Calculated properties

DFT-r2SCAN run on Ca2NaN [#166] finished: atomic volume = 27.1 Å3/atom